[DFT-PBEsol] BiAlPt₂Zr₂ in I4̄2d, (110) facet, 4.5 Å film: work function Φ = 3.92 eV
[DFT-HSE06] Cu₄PtCo in P3̄m1, (101̄0) facet, 6.7 Å film: work function Φ = 4.62 eV
[DFT-PBEsol] Al₅Ni₃Pt₂ in P2/m, (110) facet, 10.9 Å film: work function Φ = 4.58 eV
[DFT-PBEsol] Al₅Cu, film with its surfaces parallel to the (110) planes, about 9 Å thick ({111} on the underlying cubic axes): work function Φ = 3.94 eV